CsInI4 (P21/c, #14)
functional: r2SCAN+rVV10
electron m* at 5° relative to the a–b plane normal: 0.46 m_e
electron effective mass at 5° from the a axis: 1.2 m_e
electron effective mass along the b axis: 1.8 m_e